First-principles data

Compound & Space group & Case & Functional & Remark & Result \\
\hline
second reaction intermediate for cleavage of the Si–N bond in Si(NH2)3-NHSi(OH)3 (silicon nitride cluster model) by HF2⁻ in aqueous solution & - & 3 further explicit waters, etchant at 1 mol/L, associative path; at this point: adduct & ωB97M-V/SMD//B3LYP-D4 & - & WBI of the Si–N bond to the leaving group 0.55; IAO-derived charge of the silicon center 1.78 e; partial charge on the leaving nitrogen from intrinsic atomic orbital analysis -0.98 e; bond order (Wiberg) of the new Si–F linkage 0.50 \\
gas-phase reaction In(C5Me5) → In + C5Me5 & - & - & PBE0-D3(BJ) & not checked against measurements; spin-orbit coupling is treated only roughly & bond-breaking enthalpy at 298 K 264.9 kJ/mol; entropy change of the reaction at 298 K and 1 bar 159 J/(mol K) \\
CCHCCHC* fragmentation step giving CCHC* + CHC* on an Co(0001) slab & - & - & harmonic transition-state theory on optB88-vdW//rev-vdW-DF2 & the same calculation in rev-vdW-DF2 missed its lab check on barriers; the barrier may be too low, as DFT didn't follow the whole path & log10(k$_1$/s⁻¹), forward step, T = 200 °C 0.6; log10(k$_1$/s⁻¹), forward step, T = 300 °C 2.9; log10(k$_1$/s⁻¹), forward step, T = 400 °C 4.5; log10 of the reverse rate constant in s⁻¹ at 300 °C, per site at unit coverages 5.1 \\
α-quartz SiO2 & P3221 & C on O's site next to interstitial H, net spin 1 μB at charge 0 and 0 μB at charge -1 & DD-r²SCAN & such values missed their lab check & reorganisation energy λ for q = 0, starting at the q = -1 equilibrium geometry 1.21 eV; S (q = 0, from the q = -1 geometry) 20; ħΩ (charge 0, 0/-1 configuration coordinate) 51 meV; reorganisation energy λ for q = -1, starting at the q = 0 equilibrium geometry 1.20 eV; S (q = -1, from the q = 0 geometry) 19; ħΩ (charge -1, 0/-1 configuration coordinate) 53 meV \\
gaseous Zn(nPr) & - & name: propylzinc & binary-encounter-Bethe (BEB) theory on Hartree-Fock orbitals with an ωB97M-V threshold & not checked against measurements & Maxwell-averaged electron ionisation rate coefficient ⟨σv⟩ at T$_e$ = 2 eV 8.2e-16 m³/s; Maxwell-averaged electron ionisation rate coefficient ⟨σv⟩ at T$_e$ = 3 eV 4.3e-15 m³/s; Maxwell-averaged electron ionisation rate coefficient ⟨σv⟩ at T$_e$ = 5 eV 2e-14 m³/s; Maxwell-averaged electron ionisation rate coefficient ⟨σv⟩ at T$_e$ = 10 eV 8.9e-14 m³/s \\
gaseous Ga(allyl) & - & name: (allyl)gallium & ωB97M-V without VV10//ωB97X-D3(BJ) & - & μ 0.40 D \\
gaseous InFI2⁻ & - & doublet, anion of: fluorodiiodoindium & ωB97X-D3(BJ) & - & zero-point vibrational energy (ZPVE) 0.067 eV \\
gaseous InH2(OEt) & - & name: ethoxodihydridoindium & binary-encounter-Bethe (BEB) theory on Hartree-Fock orbitals with an ωB97M-V threshold & not checked against measurements & Maxwell-averaged electron ionisation rate coefficient ⟨σv⟩ at T$_e$ = 2 eV 3.3e-16 m³/s; Maxwell-averaged electron ionisation rate coefficient ⟨σv⟩ at T$_e$ = 3 eV 2.5e-15 m³/s; Maxwell-averaged electron ionisation rate coefficient ⟨σv⟩ at T$_e$ = 5 eV 1.6e-14 m³/s; Maxwell-averaged electron ionisation rate coefficient ⟨σv⟩ at T$_e$ = 10 eV 8.1e-14 m³/s \\
organosilicate glass (SiCOH) with CH2 as a quarter of its bridges (modelled as Si32C16O48H32) & - & one HCl molecule, at one cell's lowest site, centred 2.99 Å from the nearest atom of the undisturbed glass, closest contact H to O 1.77 Å & PBE0-D3(BJ) on r²SCAN+rVV10 geometries & not checked against measurements; the glass is a bond-switching model & incorporation energy E$_{inc}$ (free-gas reference, negative means bound) -0.53 eV \\
reaction in water from reactants H$_3$PO$_4$ and Ga(OH)$_2$(NH$_2$)(H$_2$O) to products NH$_3$ and P(O)(OH)$_2$(OGa(OH)$_2$(H$_2$O)) & - & in pure water, 1 M undissociated molecules, continuum solvation only & PBE0-D3(BJ)/SMD//B3LYP-D4 & checked against only a few measurements & ΔG$_{rxn}$ at 25 °C 4.2 kJ/mol \\
clean (010)-oriented NiSi surface (Pnma convention, b shorter than a and c) & - & O atom (in C3NiO3; bonded to C; one of 3 alike) of reacted Ni(CO)4 (split into C3NiO3 (on Ni and Si) and CO (on Ni)), adsorbed at an areal density of 0.89/nm² & RPBE ΔSCF on r²SCAN+rVV10 geometries & not checked against measurements; the thin slab distorts; the surface is metastable, as it has a lower form; other products may be lower & O 1s core-level shift (CLS) from O bound to C in gas-phase Ni(CO)$_4$ after conversion to the vacuum scale by adding the adsorbate-free surface's work function -2.77 eV \\
gas-phase dissociation TaCl3(OMe) → TaCl3 + OCH3 & - & - & B2GP-PLYP-D3(BJ)//ωB97X-D3(BJ) & not checked against measurements; a ground state's spin is unsure & D_0 4.63 eV \\
bare (111) face of copper & - & reaction HfCl4 → HfCl3* + Cl*, supercell area of 0.88 nm² & r²SCAN+rVV10 & - & Hf–Cl separation at the saddle point for the bond that breaks 2.95 Å; lower bound on the magnitude of the imaginary vibrational frequency at the transition state 50 cm-1; zero-point energy of the transition state less that of the separated reactants -0.01 eV \\
one Pt atom on a free-standing 1H-MoS$_2$ monolayer with an S tetravacancy, two adjacent sites vacant in both the top and bottom faces & - & - & rev-vdW-DF2 on r²SCAN+rVV10 geometries & not checked against measurements; leaving the opening costs more & through-sheet diffusion barrier from where the atom lands 1.51 eV \\
monoclinic HfO2 & P21/c & In on Hf's site next to a vacancy of O, charge +2, spin 1/2, on the O site with 3 Hf at a mean 2.08 Å, about C1 symmetry, nucleus: Hf with 7 O at 2.06 to 2.24 Å, 3.38 Å from the atom with the most spin & PBEsol on HSE06 geometries & the isotropic part lacks core polarization & isotropic component of the ¹⁷⁷Hf hyperfine tensor -2.53 MHz; ¹⁷⁷Hf dipolar HFC A$_{dip}$ (A∥ = A$_{iso}$ + 2A_dip) -0.11 MHz \\
aqueous cleavage of the Si-H bond of Si(BH3⁻)(SiH3)(OH)-H (a cluster model of silicon with boron) by OH⁻ & - & microsolvated by 3 extra waters, 1 mol/L etchant, associative route & DLPNO-CCSD(T)/CBS//B3LYP-D4 plus ωB97M-V/SMD solvation & this method missed its lab check; continuum solvation is poor at so high a charge & ΔG of the reactant complex vs. separated reactants (25 °C) 20.3 kJ/mol; ΔG of TS1 for Si-O bond formation at 25 °C with respect to the separate reactants 74.8 kJ/mol; Gibbs free energy of the first intermediate (adduct) relative to the separated reactants at 25 °C 70.6 kJ/mol; ΔG$_{TS2}$ relative to the free reactants (Si-H breaking, T = 25 °C) 85.5 kJ/mol; ΔG of the second intermediate vs. separated reactants (bond broken, new group bound to the center, 25 °C) 41.1 kJ/mol; relative Gibbs energy of the third transition state (hydrogen transfer, 25 °C, separated reactants = 0) 47.6 kJ/mol \\